Computed values

r2SCAN + SOC predicts that Rb2CeCl4F2 (C2/m) has a spin splitting of the valence band of 0.00 meV, a k-linear spin-splitting coefficient of the valence band of 0.00 eV Å, a spin splitting ΔCB of 0.00 meV and a conduction-band spin-splitting coefficient α of 0.00 eV Å.

r2SCAN + SOC predicts that C7H15N3O5 (P21) has a spin splitting of the valence band of 0.00 meV and a spin splitting ΔCB of 1 meV.

r2SCAN + SOC predicts that KZr(HPO4)(PO4) (P2/c) has a spin splitting of the valence band of 0.00 meV, a k-linear spin-splitting coefficient of the valence band of 0.00 eV Å, a spin splitting ΔCB of 0.00 meV and a conduction-band spin-splitting coefficient α of 0.00 eV Å.

r2SCAN + SOC predicts that Cr2LiO8Y (I-4m2) has a spin splitting of the valence band of 0.00 meV and a spin splitting ΔCB of 0.00 meV.

r2SCAN + SOC predicts that Li2PbCeCl8 (P-1) has a spin splitting of the valence band of 0.00 meV, a k-linear spin-splitting coefficient of the valence band of 0.00 eV Å, a spin splitting ΔCB of 0.00 meV and a conduction-band spin-splitting coefficient α of 0.00 eV Å.

r2SCAN + SOC gives H2O4S (P21/c) a spin splitting of the valence band of 0.00 meV, a k-linear spin-splitting coefficient of the valence band of 0.00 eV Å, a spin splitting ΔCB of 0.00 meV and a conduction-band spin-splitting coefficient α of 0.00 eV Å.

r2SCAN + SOC gives YAgCr2O8 (I-4m2) a spin splitting of the valence band of 0.00 meV and a spin splitting ΔCB of 0.00 meV.

r2SCAN + SOC gives F32OPb8Y6 (R-3) a spin splitting of the valence band of 0.00 meV, a k-linear spin-splitting coefficient of the valence band of 0.00 eV Å, a spin splitting ΔCB of 0.00 meV and a conduction-band spin-splitting coefficient α of 0.00 eV Å.

r2SCAN + SOC gives BrK2N3 (P4/mbm) a spin splitting of the valence band of 0.00 meV, a k-linear spin-splitting coefficient of the valence band of 0.00 eV Å, a spin splitting ΔCB of 0.00 meV and a conduction-band spin-splitting coefficient α of 0.00 eV Å.

r2SCAN + SOC predicts that Ag2S3 (Fdd2) has a spin splitting of the valence band of 0.00 meV and a spin splitting ΔCB of 0.00 meV.

r2SCAN + SOC predicts that B2O6RbSb (Pmn21) has a spin splitting of the valence band of 10 meV, a k-linear spin-splitting coefficient of the valence band of 0.07 eV Å and a spin splitting ΔCB of 0.00 meV.

r2SCAN + SOC gives keutschite (AgAsCu2S4) a spin splitting of the valence band of 4 meV, a k-linear spin-splitting coefficient of the valence band of 0.15 eV Å and a spin splitting ΔCB of 0.00 meV.

r2SCAN + SOC gives Cl6KNaTh (P-31c) a spin splitting of the valence band of 0.00 meV, a k-linear spin-splitting coefficient of the valence band of 0.00 eV Å, a spin splitting ΔCB of 0.00 meV and a conduction-band spin-splitting coefficient α of 0.00 eV Å.

r2SCAN + SOC gives Ca2MgO7Si2 (P21/c) a spin splitting of the valence band of 0.00 meV, a k-linear spin-splitting coefficient of the valence band of 0.00 eV Å, a spin splitting ΔCB of 0.00 meV and a conduction-band spin-splitting coefficient α of 0.00 eV Å.

r2SCAN + SOC gives AlCaNpO6 (P-31c) a spin splitting of the valence band of 0.00 meV, a k-linear spin-splitting coefficient of the valence band of 0.00 eV Å, a spin splitting ΔCB of 0.00 meV and a conduction-band spin-splitting coefficient α of 0.00 eV Å.

r2SCAN + SOC predicts that TlCdO(AsO4) (C2/c) has a spin splitting of the valence band of 0.00 meV, a k-linear spin-splitting coefficient of the valence band of 0.00 eV Å, a spin splitting ΔCB of 0.00 meV and a conduction-band spin-splitting coefficient α of 0.00 eV Å.

r2SCAN + SOC predicts that C12H9AuCl3N3 (P-1) has a spin splitting of the valence band of 0.00 meV, a k-linear spin-splitting coefficient of the valence band of 0.00 eV Å, a spin splitting ΔCB of 0.00 meV and a conduction-band spin-splitting coefficient α of 0.00 eV Å.

r2SCAN + SOC gives CuAuGa2S4 (I-4) a spin splitting of the valence band of 9 meV, a k-linear spin-splitting coefficient of the valence band of 0.19 eV Å, a spin splitting ΔCB of 0.00 meV and a conduction-band spin-splitting coefficient α of 0.11 eV Å.

r2SCAN + SOC predicts that CuKS3Te (Cmcm) has a spin splitting of the valence band of 0.00 meV, a k-linear spin-splitting coefficient of the valence band of 0.00 eV Å, a spin splitting ΔCB of 0.00 meV and a conduction-band spin-splitting coefficient α of 0.00 eV Å.

r2SCAN + SOC gives LaSc(AsO4)2 (P-3m1) a spin splitting of the valence band of 0.00 meV, a k-linear spin-splitting coefficient of the valence band of 0.00 eV Å, a spin splitting ΔCB of 0.00 meV and a conduction-band spin-splitting coefficient α of 0.00 eV Å.

r2SCAN + SOC gives C10H10O2 (P-1) a spin splitting of the valence band of 0.00 meV, a k-linear spin-splitting coefficient of the valence band of 0.00 eV Å, a spin splitting ΔCB of 0.00 meV and a conduction-band spin-splitting coefficient α of 0.00 eV Å.

r2SCAN + SOC predicts that O9Rh2Se3 (P63/m) has a spin splitting of the valence band of 0.00 meV, a k-linear spin-splitting coefficient of the valence band of 0.00 eV Å, a spin splitting ΔCB of 0.00 meV and a conduction-band spin-splitting coefficient α of 0.00 eV Å.

r2SCAN + SOC gives C2LiN4Y (Pbcn) a spin splitting of the valence band of 0.00 meV, a k-linear spin-splitting coefficient of the valence band of 0.00 eV Å, a spin splitting ΔCB of 0.00 meV and a conduction-band spin-splitting coefficient α of 0.00 eV Å.

r2SCAN + SOC predicts that Ba2OP2Zn2 (C2/m) has a spin splitting of the valence band of 0.00 meV, a k-linear spin-splitting coefficient of the valence band of 0.00 eV Å, a spin splitting ΔCB of 0.00 meV and a conduction-band spin-splitting coefficient α of 0.00 eV Å.